Simulation summary

[PBEsol] Be2ZnCd2SSe4 (Cm): ΔHf = -0.7 eV atom⁻¹
[PET-OMat-S (machine-learned potential)] TaVCrCo (I4/mmm): polycrystalline transverse sound velocity = 2.485 km s⁻¹, Debye temperature ΘD from the average sound velocity = 350.1 K